First-principles data

Sn3AsO4F3 (R3) by r²SCAN => calculated smallest direct gap 4.062 eV